Simulation summary

formula, symmetry, case, method, remark, result
Co10IrNi2Rh, "Pm, monoclinic", -, r2SCAN meta-GGA, -, density of states within about 0.4 eV of the Fermi level 0.922 states/eV per atom; spin polarisation near the Fermi level -64.33 %; largest spin moment on one atom 1.983 μB
HfIr2Sc, "P4/mmm, tetragonal", "Ag_Ir center, 1 in 16", HSE06 hybrid DFT, -, density of states within about 0.4 eV of the Fermi level 0.355 states/eV per atom
L12 FeNi3, "Pm-3m, cubic", "Cd_Ni center, 1 in 24", DFT (PBEsol), -, density of states within about 0.4 eV of the Fermi level 0.909 states/eV per atom; spin polarisation near the Fermi level -61.60 %; largest spin moment on one atom 2.830 μB
strontium tin oxide (Sr2SnO4), P42/ncm, "Re-on-Sn substitution, 1 of 4 replaced", r2SCAN+D3(BJ), -, net spin moment of the cell 3 μB; largest spin moment on one atom 1.668 μB
chalcopyrite CdGeAs2, I-42d, "Li substituting for Cd, 1 in 8", DFT (PBEsol), -, substitution energy -0.1 eV
ordered Ba0.5Ca0.5IrO4, "C2, monoclinic", -, HSE06 hybrid DFT, -, largest spin moment on one atom 0.525 μB
PtY6Zn5(010) surface, "Cmmm, orthorhombic", 22.3 Å film, HSE12s, doubtful: it includes the strain energy of another functional's geometry, surface energy 1.2 J/m²
BiCu2La5, "I4/mcm, tetragonal", "Y_La center (12-fold site), 1 in 20", DFT-LDA, "doubtful: the cells may differ in a second way, such as a distortion that only some of them made, so their differences needn't come from the stated change", density of states within about 0.4 eV of the Fermi level 1.125 states/eV per atom
Ba2CdPoO6, Fm-3m, "I substituting for Po, 1 in 4", HSE06 hybrid DFT, doubtful: it includes the strain energy of another functional's geometry, substitution energy 0.5 eV
GeNi3Si, -, "(11-20) surface slab, about 8 Å thick (on the ordered crystal's own axes)", r2SCAN meta-GGA, -, work function 4.9 eV
Ga2AlN2P, P63mc, "Si substituting for P, 1 in 6", r2SCAN+SOC, -, density of states within about 0.4 eV of the Fermi level 0.063 states/eV per atom
Ag2Au2BiIn2Sb, "Amm2, orthorhombic", -, r2SCAN meta-GGA, -, density of states within about 0.4 eV of the Fermi level 0.379 states/eV per atom